According to PBEsol+D3(BJ), LiNbO3-type zinc metastannate (+0.75% uniaxial deformation along [0001]) has a strain energy of 0.297 meV atom⁻¹ and a uniaxial stress (tension positive) of 1.363 GPa.

According to DFT (PBEsol), rhombohedral Lu$_{2}$OSeF$_{2}$ (space group R$\bar{3}$m, No. 166) has a low-frequency dielectric constant of 16.